Calculated properties

## Ga5Co3Ce2 (011) (Ibam, no. 72)
r²SCAN results
workfunction: 3.7 eV

## Rh2YSi (0001) (P6_3/mmc, no. 194)
r²SCAN results
workfunction: 3.0 eV

## Be2PtTa2 (100) (P4/mbm, no. 127)
r²SCAN results
workfunction: 4.0 eV

## Nb3W2Mo4 (P-3m1), (12-33) surface
r²SCAN results
workfunction: 3.9 eV

## Sc4GeTe3 (121) (P2/c, no. 13)
r²SCAN results
workfunction: 3.5 eV

## Ga8CoZr2 (101) (P4/mmm, no. 123), spin polarization neglected
r²SCAN results
workfunction: 4.2 eV

## Nb5Si3B (10-12) (P6_3/mcm, no. 193)
r²SCAN results
workfunction: 4.2 eV

## Hg6Pr (102) (P4/mmm, no. 123)
r²SCAN results
workfunction: 3.8 eV